Within optB88-vdW, a neutral molybdenum vacancy (VMo) (site 3 of 3) in WMo3S2Se6 [Cm] (24-atom simulation cell, with respect to the elemental phases) (remark: doubtful: it includes the strain energy of another functional's geometry) is found to have a defect formation enthalpy ΔHf of 4.70 eV.
A neutral Te vacancy (4-fold site) in AuAgTe4 [P2/c] (24-atom cell, from the pure elements) was studied in PBEsol, where its defect formation enthalpy ΔHf equals 1.22 eV.
Within PBE, neutral hydrogen in an interstitial position (H(i)) in HfTe2 [P-3m1] (27-atom supercell, Hf-rich conditions) (remark: doubtful: it includes the strain energy of another functional's geometry) is found to have a defect formation enthalpy ΔHf of 0.54 eV.
Within PET-MAD-S 1.6 (machine-learned potential), a neutral tungsten vacancy (VW) (site 1 of 3) in ordered Mo0.25W0.75Te2 [Pm] (24-atom simulation cell, with respect to the elemental phases) (remark: doubtful: it includes the strain energy of another functional's geometry) is found to have a defect formation enthalpy ΔHf of 1.54 eV.
A neutral silicon vacancy (VSi) (site 2 of 5) in CSi5 [P3m1] (24-atom supercell, Si-rich conditions) was studied in LDA (remark: doubtful: it includes the strain energy of another functional's geometry), where its defect formation enthalpy ΔHf equals 2.13 eV.
A neutral Cu interstitial in Sc2Ge2Te5 [P-3m1] (36-atom cell, from the pure elements) was studied in TPSS (remark: doubtful: it includes the strain energy of another functional's geometry), where its defect formation enthalpy ΔHf equals 0.81 eV.
A neutral silicon interstitial (Si(i)) in YScSi2O7 [C2/m] (44-atom simulation cell, with respect to the elemental phases) was studied in PBE (remark: doubtful: it includes the strain energy of another functional's geometry), where its defect formation enthalpy ΔHf equals 4.88 eV.
Within PET-OMat-S (machine-learned potential), a neutral tantalum antisite on the niobium site (TaNb) in TaNbCN [R3m] (28-atom simulation cell, with respect to the elemental phases) is found to have a defect formation enthalpy ΔHf of -0.07 eV.
Within SevenNet-0 (machine-learned potential), a neutral K vacancy in K2SnO3 [Pnma] (24-atom cell, from the pure elements) is found to have a defect formation enthalpy ΔHf of 3.16 eV.
Within PBEsol, neutral hydrogen in an interstitial position (H(i)) in ordered Hf0.5Ti0.5O2 [P2_1/m] (24-atom simulation cell, with respect to the elemental phases) (remark: doubtful: it includes the strain energy of another functional's geometry) is found to have a defect formation enthalpy ΔHf of 1.21 eV.
A neutral aluminum vacancy (VAl) in ordered Sc0.5Al0.5N [Cmmm] (in-plane biaxial strain of +1.6%, (110) orientation (pseudocubic {100}), 32-atom simulation cell, elemental phases as reference) was studied in LDA (remark: doubtful: it includes the strain energy of another functional's geometry), where its defect formation enthalpy ΔHf equals 6.44 eV.
Within r2SCAN+D3(BJ), a neutral As vacancy (site 1 of 2) in In5As2Sb3 [Cm] (30-atom cell, from the pure elements) (remark: doubtful: it includes the strain energy of another functional's geometry) is found to have a defect formation enthalpy ΔHf of 2.65 eV.
A neutral copper vacancy (VCu) in Li4AgCuBi2 [R3m] (32-atom simulation cell, with respect to the elemental phases) was studied in r²SCAN (remark: doubtful), where its defect formation enthalpy ΔHf equals -0.51 eV.
Neutral hydrogen in an interstitial position (H(i)) in Be4ReGa [F-43m] (24-atom simulation cell, with respect to the elemental phases) was studied in PBE (remark: doubtful: it includes the strain energy of another functional's geometry), where its defect formation enthalpy ΔHf equals 0.58 eV.
A neutral gallium vacancy (VGa) (site 4 of 4) in ordered In0.2Ga0.8N [R3m] (30-atom simulation cell, with respect to the elemental phases) was studied in PBE, where its defect formation enthalpy ΔHf equals 6.73 eV.
Neutral hydrogen in an interstitial position (H(i)) in NbMoTe4 [P-6m2] (24-atom simulation cell, with respect to the elemental phases) was studied in optB88-vdW (remark: doubtful: it includes the strain energy of another functional's geometry), where its defect formation enthalpy ΔHf equals -0.78 eV.
Within PET-MAD-S 1.6 (machine-learned potential), a neutral Ge interstitial in Ge3Si [R3m] (28-atom cell, Ge-rich) is found to have a defect formation enthalpy ΔHf of 4.09 eV.
Within PBEsol, a neutral arsenic antisite on the phosphorus site (AsP) in ordered AlP0.5As0.5 [Pmn2_1] (32-atom simulation cell, with respect to the elemental phases) is found to have a defect formation enthalpy ΔHf of 0.29 eV.
Within PET-OMat-S (machine-learned potential), a neutral tungsten vacancy (VW) in ordered W0.5Mo0.5Te2 [P2_1/m] (24-atom simulation cell, with respect to the elemental phases) (remark: doubtful: it includes the strain energy of another functional's geometry) is found to have a defect formation enthalpy ΔHf of 1.51 eV.
Within PBE, a neutral phosphorus antisite on the selenium site (PSe) (3-fold site) in a sheet of AgP2BiSe6 (30-atom simulation cell, with respect to the elemental phases) is found to have a defect formation enthalpy ΔHf of 1.12 eV.
Within revPBE, a neutral C vacancy (next to 3 Si and 1 Ti) in TiSiC2 [P63mc] (32-atom cell, from the pure elements) (remark: doubtful: it includes the strain energy of another functional's geometry) is found to have a defect formation enthalpy ΔHf of 2.07 eV.
Within r²SCAN, a neutral oxygen vacancy (VO) (next to 1 Nb and 1 Ti) in Sr2NbTiO6 [P4/mmm] (30-atom simulation cell, with respect to the elemental phases) is found to have a defect formation enthalpy ΔHf of 6.70 eV.
Within PET-OMat-S (machine-learned potential), a neutral rhenium vacancy (VRe) in ReRuB4 [P-6m2] (24-atom simulation cell, with respect to the elemental phases) is found to have a defect formation enthalpy ΔHf of 5.85 eV.
Within LDA, a neutral sulfur vacancy (VS) (site 2 of 7) in Nb2W2S7Se [Pm] (24-atom simulation cell, with respect to the elemental phases) (remark: doubtful: it includes the strain energy of another functional's geometry) is found to have a defect formation enthalpy ΔHf of 3.64 eV.
A neutral sulfur vacancy (VS) in WS2 [P6_3/mmc] (24-atom supercell, W-rich conditions) was studied in PET-OMAD-S+D3(BJ) (machine-learned potential), where its defect formation enthalpy ΔHf equals 2.17 eV.
A neutral nitrogen vacancy (VN) (site 2 of 3) in Y2Sc3N5 [R-3m] (30-atom simulation cell, with respect to the elemental phases) was studied in PBEsol (remark: doubtful), where its defect formation enthalpy ΔHf equals 3.37 eV.
Within PBE, a neutral Zr-on-Ge antisite in HfZrGeTiO8 [I-4] (60-atom cell, from the pure elements) (remark: doubtful: it includes the strain energy of another functional's geometry) is found to have a defect formation enthalpy ΔHf of -4.44 eV.
Within PBE, a neutral bismuth vacancy (VBi) in InGaAsBi [R3m] (28-atom simulation cell, with respect to the elemental phases) is found to have a defect formation enthalpy ΔHf of 1.99 eV.
Within PET-OMat-S (machine-learned potential), a neutral sulfur antisite on the selenium site (SSe) in a sheet of HfSSe (36-atom simulation cell, with respect to the elemental phases) is found to have a defect formation enthalpy ΔHf of -0.38 eV.
Within rev-vdW-DF2, a neutral sulfur antisite on the selenium site (SSe) in NbMoS2Se2 [P-6m2] (24-atom simulation cell, with respect to the elemental phases) is found to have a defect formation enthalpy ΔHf of -0.46 eV.
Within r²SCAN, a neutral silicon antisite on the germanium site (SiGe) in Ge2SiN4 [I-42d] (28-atom simulation cell, with respect to the elemental phases) is found to have a defect formation enthalpy ΔHf of -2.46 eV.
A neutral oxygen interstitial (O(i)) in ordered Mg0.75Zn0.25O [R-3m] (32-atom simulation cell, with respect to the elemental phases) was studied in WC (remark: doubtful: it includes the strain energy of another functional's geometry), where its defect formation enthalpy ΔHf equals 2.18 eV.